Simulation summary

AuCa$_2$P [#225]
functional: SOGGA11
hole mass (harmonic mean over directions): 0.095 m_e
shear modulus (Hill average): 29.58 GPa
Young's modulus (Hill average): 73.44 GPa
elastic constant C11: 111.3 GPa
elastic constant C12: 15.34 GPa

InZnIrZr [#216], uniaxial strain ∥ [110]: +2%
functional: PET-OMat-S (machine-learned potential)
volume: 18 Å³/atom

FeMn$_2$Ge [#216]
functional: PBEsol
remark: doubtful
density of states within about 0.2 eV of the Fermi level: 0.393 states/eV per atom
mean Fermi velocity: 1.886 10⁵ m/s
spin polarisation near the Fermi level: 71.77 %
shear modulus (Hill average): 121.9 GPa
Young's modulus (Hill average): 309.7 GPa
elastic constant C11: 327.6 GPa

BrCl5Cs2Po [I4mm], (100) biaxial strain, ε = +2%
functional: LDA
volume: 31 Å³/atom